DFT results

- Cd3Sn3BiAs2Sb3 [Cm]: rev-vdW-DF2 density of states within about 0.4 eV of the Fermi level 0.196 states/eV per atom, energy of mixing from CdSnAsSb and CdSnBiSb in the R3m structure -2.996 meV/atom
- 2H-niobium(IV) sulfide, ε_biax = +2.4% in the (0001) plane: r2SCAN+rVV10 density of states within about 0.2 eV of the Fermi level 1.003 states/eV per atom, energy relative to the unstrained cell 16.91 meV/atom, mean in-plane stress, positive in tension 5.462 GPa
- Fr2NaGaF6 [Fm-3m]: r2SCAN+D3(BJ)-ATM formation energy -3.0 eV/atom
- ZrTiTe6 [Pm]: optB88-vdW density of states within about 0.2 eV of the Fermi level 0.330 states/eV per atom
- TiWAl [Fmm2]: PBEsol resistivity at 300 K 56 μΩ cm
- Cs2HgPbS4 [C2]: r²SCAN volume 34 Å³/atom
- SrGa2P2 [R-3m]: PBEsol+D3(BJ) volume 21 Å³/atom
- Au2AgPdIn2 [C2]: MACE-MPA-0 (machine-learned potential) Poisson's ratio (Hill average) 0.406, longitudinal speed of sound in a polycrystal 3.180 km/s, transverse speed of sound in a polycrystal 1.262 km/s, elastic Debye temperature 160.0 K
- HfTiC2 [Pmmn]: r²SCAN density of states within about 0.2 eV of the Fermi level 0.128 states/eV per atom
- CdHg2In3Sb3S3 [Cm]: HSE06 calculated smallest direct gap 0.360 eV
- Mg4NiRh [Cmmm], ε_biax = -1% in the (010) plane: PBEsol lowest optical phonon at the zone centre (negative if imaginary) 129.3 cm⁻¹
- MgRh2AgB [P4/mmm]: SevenNet-l3i5 (machine-learned potential) volume 15 Å³/atom